Computed values

| Formula | Symmetry | Theory | Density of states within about 0.4 eV of the Fermi level [states/eV per atom] |
|---|---|---|---|
| TaVB₂ | Pm | LDA | 0.287 |
| Mg₄LaGa₃ | P4/mmm | LDA | 0.362 |